Calculated properties

r2SCAN + spin-orbit coupling predicts that mobile electrons in MgInF3 (magnesium indium fluoride) (#12) has a 600 K Seebeck coefficient when doped to 1e+18 carriers per cubic centimeter of -680 μV K⁻¹, a 600 K Seebeck coefficient when doped to 1e+19 carriers per cubic centimeter of -482 μV K⁻¹, a 600 K Seebeck coefficient when doped to 1e+20 carriers per cubic centimeter of -287 μV K⁻¹ and a 600 K Seebeck coefficient when doped to 1e+21 carriers per cubic centimeter of -109 μV K⁻¹. r2SCAN + spin-orbit coupling predicts that hole-type charge carriers in K3PdH5 (potassium palladium hydride) (#127) has a 600 K Seebeck coefficient when doped to 1e+18 carriers per cubic centimeter of 672 μV K⁻¹, a 600 K Seebeck coefficient when doped to 1e+19 carriers per cubic centimeter of 474 μV K⁻¹, a 600 K Seebeck coefficient when doped to 1e+20 carriers per cubic centimeter of 280 μV K⁻¹ and a 600 K Seebeck coefficient when doped to 1e+21 carriers per cubic centimeter of 115 μV K⁻¹. HSE06 + spin-orbit coupling predicts that electrons in Ba2LaZn2TaO8 (P4/mmm) has a 600 K Seebeck coefficient when doped to 1e+18 carriers per cubic centimeter of -516 μV K⁻¹, a 600 K Seebeck coefficient when doped to 1e+19 carriers per cubic centimeter of -318 μV K⁻¹ and a 600 K Seebeck coefficient when doped to 1e+20 carriers per cubic centimeter of -124 μV K⁻¹. HSE06 + spin-orbit coupling gives hole-type charge carriers in Al2Si4O12 (#2) (remark: The holes are so heavy that they may hop rather than move in bands, which the calculation assumes) a 600 K Seebeck coefficient when doped to 1e+18 carriers per cubic centimeter of 784 μV K⁻¹, a 600 K Seebeck coefficient when doped to 1e+19 carriers per cubic centimeter of 585 μV K⁻¹, a 600 K Seebeck coefficient when doped to 1e+20 carriers per cubic centimeter of 386 μV K⁻¹ and a 600 K Seebeck coefficient when doped to 1e+21 carriers per cubic centimeter of 178 μV K⁻¹. HSE06 + spin-orbit coupling gives electrons in AgIn3Sb2Te2 (P-4m2) a 600 K Seebeck coefficient when doped to 1e+18 carriers per cubic centimeter of -185 μV K⁻¹ and a 600 K Seebeck coefficient when doped to 1e+19 carriers per cubic centimeter of -85 μV K⁻¹. r2SCAN + spin-orbit coupling gives hole-type charge carriers in MgZnS2O8 (#14) a 600 K Seebeck coefficient when doped to 1e+18 carriers per cubic centimeter of 832 μV K⁻¹, a 600 K Seebeck coefficient when doped to 1e+19 carriers per cubic centimeter of 634 μV K⁻¹, a 600 K Seebeck coefficient when doped to 1e+20 carriers per cubic centimeter of 435 μV K⁻¹ and a 600 K Seebeck coefficient when doped to 1e+21 carriers per cubic centimeter of 236 μV K⁻¹. r2SCAN + spin-orbit coupling gives mobile electrons in GaAgTeSe (#9) (remark: The undoped crystal's own electrons and holes change the coefficient by 10 μV/K or more up to 10¹⁸ per cm³ at 900 K, and the second set's often at heavier doping and lower temperature too. Those values hang on the gap, and on giving electrons and holes the same relaxation time. r2SCAN usually makes a gap too narrow. HSE06 gives these bands a gap of 1.20 eV) a 600 K Seebeck coefficient when doped to 1e+18 carriers per cubic centimeter of -287 μV K⁻¹ and a 600 K Seebeck coefficient when doped to 1e+19 carriers per cubic centimeter of -122 μV K⁻¹. r2SCAN + spin-orbit coupling gives hole-type charge carriers in VK3O3S (#11) (remark: The holes are so heavy that they may hop rather than move in bands, which the calculation assumes) a 600 K Seebeck coefficient when doped to 1e+18 carriers per cubic centimeter of 799 μV K⁻¹, a 600 K Seebeck coefficient when doped to 1e+19 carriers per cubic centimeter of 600 μV K⁻¹, a 600 K Seebeck coefficient when doped to 1e+20 carriers per cubic centimeter of 401 μV K⁻¹ and a 600 K Seebeck coefficient when doped to 1e+21 carriers per cubic centimeter of 199 μV K⁻¹.